Within LDA, PbTiO3 in P4mm is found to have a reciprocal of the direction-averaged inverse hole effective mass of 0.463 m0.